Calculated properties

CoRhAg2Te8 (space group C2/m) by DFT (PBEsol) → polycrystalline longitudinal elastic wave velocity vl 3.122 km/s, polycrystalline transverse sound velocity 1.792 km/s, θD^el 203.8 K
Y4Cu2LiAgC2 (space group I4/mmm) by DFT (PBEsol) → polycrystalline longitudinal elastic wave velocity vl 5.149 km/s, polycrystalline transverse sound velocity 2.759 km/s, θD^el 347.5 K
Hf3ZrZn2N2 (space group Cm) by DFT (PBEsol) → polycrystalline longitudinal elastic wave velocity vl 4.891 km/s, polycrystalline transverse sound velocity 2.741 km/s, θD^el 366.2 K
MgLaYAl (space group F-43m) by PET-OMAD-S (machine-learned potential) → polycrystalline longitudinal elastic wave velocity vl 4.205 km/s, polycrystalline transverse sound velocity 2.313 km/s, θD^el 259.6 K
CaLa2O4 (space group Fd-3m) by SevenNet-l3i5+D3(BJ) (machine-learned potential) → polycrystalline longitudinal elastic wave velocity vl 5.393 km/s, polycrystalline transverse sound velocity 2.726 km/s, θD^el 344.8 K
InGa3AlN5 (space group Imm2) by DFT (PBEsol) → polycrystalline longitudinal elastic wave velocity vl 7.160 km/s, polycrystalline transverse sound velocity 3.956 km/s, θD^el 574.3 K
Sc3Ga (space group Pm-3m) by SevenNet-0 (machine-learned potential) → polycrystalline longitudinal elastic wave velocity vl 4.641 km/s, polycrystalline transverse sound velocity 1.718 km/s, θD^el 209.5 K
In2GaAlSb3As (space group P1) by MACE-MPA-0 (machine-learned potential) → polycrystalline longitudinal elastic wave velocity vl 3.844 km/s, polycrystalline transverse sound velocity 2.063 km/s, θD^el 218.1 K
SrMg4Sc (space group F-43m) by PET-OMat-S (machine-learned potential) → polycrystalline longitudinal elastic wave velocity vl 4.692 km/s, polycrystalline transverse sound velocity 2.454 km/s, θD^el 272.3 K
rock-salt InP (space group Fm-3m) by PET-OMAD-S (machine-learned potential) → polycrystalline longitudinal elastic wave velocity vl 4.689 km/s, polycrystalline transverse sound velocity 2.523 km/s, θD^el 307.1 K [measured: InP (F-43m): longitudinal speed of sound = 5.13 km/s, transverse speed of sound = 3.1 km/s, Debye temperature = 425 K (quoted as acoustic-phonon Debye temperature, approximate)]
Sc6Ni2PdZn3 (space group Cmmm) by DFT (PBEsol) → polycrystalline longitudinal elastic wave velocity vl 5.312 km/s, polycrystalline transverse sound velocity 2.816 km/s, θD^el 364.6 K
MnCo2Pb (space group Fm-3m) by HSEsol (remark: doubtful) → polycrystalline longitudinal elastic wave velocity vl 3.713 km/s, polycrystalline transverse sound velocity 2.241 km/s, θD^el 297.1 K
Sr3Hf2TiPt6 (space group Cmmm) by DFT (PBEsol) → polycrystalline longitudinal elastic wave velocity vl 3.546 km/s, polycrystalline transverse sound velocity 1.783 km/s, θD^el 217.9 K
ordered Mg0.75Zn0.25Se (space group P-43m) by PET-OMat-S (machine-learned potential) → polycrystalline longitudinal elastic wave velocity vl 4.463 km/s, polycrystalline transverse sound velocity 2.269 km/s, θD^el 255.1 K
CaSc3N (space group Pm-3m) by PET-OMat-S (machine-learned potential) → polycrystalline longitudinal elastic wave velocity vl 5.474 km/s, polycrystalline transverse sound velocity 2.453 km/s, θD^el 300.4 K
In2GaAl3P6 (space group C222) by DFT (PBEsol) → polycrystalline longitudinal elastic wave velocity vl 6.126 km/s, polycrystalline transverse sound velocity 3.392 km/s, θD^el 402.1 K